Simulation summary

Q: What does PBEsol on HSE06 geometries give for interstitial copper in baddeleyite-type hafnium dioxide (charge +2, spin 1/2, about Ci symmetry, nucleus: Hf with 7 O at 2.02 to 2.29 Å, 3.29 Å from the atom with the most spin, mean of 2 alike) (remark: hardly checked against measurements for such a metal; the isotropic part lacks core polarization)?
A: The isotropic hyperfine coupling constant of ¹⁷⁷Hf is -2.21 MHz and the dipolar ¹⁷⁷Hf hyperfine coupling constant T (A∥ = a_iso + 2T) is 0.08 MHz.